Ca4N2Te (space group Cmcm) | DFT (r2SCAN) | m*h,a: 0.70 mₑ | effective mass of holes in the b direction: 3.7 mₑ | hole mass parallel to the c-axis: 4.7 mₑ
CH6N2O3 (space group Pbcn) | r2SCAN+rVV10 | m*h,a: 2.3 mₑ | effective mass of holes in the b direction: 7.3 mₑ | hole mass parallel to the c-axis: 22 mₑ
Bi2CaSrLi2 (space group P-3m1) | r2SCAN+rVV10 | ab-plane hole mass: 0.57 mₑ | hole mass parallel to the c-axis: 0.076 mₑ
GaCr5 (space group Cmmm) | DFT (r2SCAN) | hole mass parallel to the c-axis: 0.62 mₑ | m*h,a: 0.77 mₑ | effective mass of holes in the b direction: 12 mₑ
ZrAgTlF6 (space group P312) | DFT (r2SCAN) | hole mass parallel to the c-axis: 41 mₑ
C15H17ClO (space group P21) | r2SCAN+rVV10 | hole eff. mass (8° from [10−1]): 6.5 mₑ | effective mass of holes in the b direction: 32 mₑ | effective hole mass mh parallel to [101]: 39 mₑ
LaTe2O5Br (space group I4/mmm) | r2SCAN+rVV10 | ab-plane hole mass: 1.2 mₑ | hole mass parallel to the c-axis: 6.5 mₑ
Ba2GeP2 (space group P21/c) | r2SCAN+rVV10 | mh* (⊥ bc plane): 0.65 mₑ | hole mass parallel to the c-axis: 1.3 mₑ | effective mass of holes in the b direction: 2.9 mₑ
Li3RhO3 (space group R-3) | DFT (r2SCAN) | ab-plane hole mass: 3.4 mₑ | hole mass parallel to the c-axis: 11 mₑ
UCs2F8 (space group Imm2) | DFT (r2SCAN) | m*h,a: 41 mₑ | effective mass of holes in the b direction: 46 mₑ | hole mass parallel to the c-axis: 49 mₑ
Mn2NiO6 (space group P-31m) | r2SCAN+U+rVV10 | ab-plane hole mass: 2.6 mₑ | hole mass parallel to the c-axis: 4.2 mₑ
Mn3Cs4F10 (space group I4/mmm) | r2SCAN+U | ab-plane hole mass: 30 mₑ
InBa2O3F (space group P4/nmm) | DFT (r2SCAN) | ab-plane hole mass: 0.60 mₑ
AcLuS3 (space group Cmcm) | DFT (r2SCAN) | hole mass parallel to the c-axis: 0.33 mₑ | m*h,a: 1.1 mₑ | effective mass of holes in the b direction: 1.3 mₑ
C22H18Cu4I4N4S2 (space group P-1) | r2SCAN+rVV10 | m*h,a: 1.5 mₑ | mh* (3° from b): 34 mₑ
Na2H2Te (space group C2/c) | DFT (r2SCAN) | hole mass 6° off the ab-plane normal: 1.2 mₑ | effective mass of holes in the b direction: 1.9 mₑ | hole mass 6° off the a-axis: 2.6 mₑ